DFT-PBEsol predicts that SiGe$_2$Sb$_4$ (P2$_1$/m, No. 11) has a ΔE$_f$ of 0.31 eV atom⁻¹.
PW91 gives Pt$_3$SSe$_5$ (P3m1, No. 156) (remark: doubtful: it includes the strain energy of another functional's geometry) a ΔE$_f$ of -0.37 eV atom⁻¹.
DFT (LDA) gives InAlN2 (R-3m) a ΔE$_f$ of -0.87 eV atom⁻¹.
DFT-PBEsol predicts that H$_2$CdTiO$_4$ (Pm, No. 6) has a ΔE$_f$ of -1.87 eV atom⁻¹.
DFT-PBE gives ZrWN$_2$ (P-6m2, No. 187) a ΔE$_f$ of -0.89 eV atom⁻¹.
WC predicts that Ba4CaO5 (I4/mmm) has a ΔE$_f$ of -2.86 eV atom⁻¹.
DFT-PBE gives GaAlPSb (Pm) a ΔE$_f$ of -0.29 eV atom⁻¹.
DFT-PBEsol predicts that ordered W$_{0.5}$Mo$_{0.5}$GeSi (Cm, No. 8) has a ΔE$_f$ of -0.31 eV atom⁻¹.